First-principles data

- Pca2_1 Hf<sub>0.5</sub>Zr<sub>0.5</sub>O<sub>2</sub> (101) slab in vacuum (8 cation layers), P along c, Hf/Zr alternating planes, ε<sub>biax</sub> = +1.5%, +P face covered by 1 OH⁻ and −P face by 1 H⁺ per 38 Å² cell: r2SCAN+rVV10 (remark: not checked against measurements) interlayer spacing between cation layers 7 and 8 (numbered from the positively polarized surface) 1.590 Å